| Compound | Space group | Case | Method | Remark | Largest ratio of power factor to scattering time at room temperature [×10¹⁰ W/(m K² s)] | Largest ratio of power factor to scattering time at 600 K [×10¹⁰ W/(m K² s)] | Largest ratio of power factor to scattering time at 900 K [×10¹⁰ W/(m K² s)] |
|---|---|---|---|---|---|---|---|
| rhombohedral Ba3YIrO6 | R-3c, no. 167 | electrons as charge carriers | r2SCAN+SOC | - | 14 | 35 | 44 |
| hexagonal BaAuAs | P63/mmc, no. 194 | holes in the valence band | r2SCAN+SOC | The undoped crystal's own electrons and holes change the coefficient by 10 μV/K or more up to 10²⁰ per cm³ at 300 K, up to 10²⁰ at 600 K and up to 10²⁰ at 900 K, and the second set's often at heavier doping and lower temperature too. Those values, of which some even have their sign reversed, hang on the overlap, and on giving electrons and holes the same relaxation time. r2SCAN can close a real gap | 2.5 | 8.6 | 17 |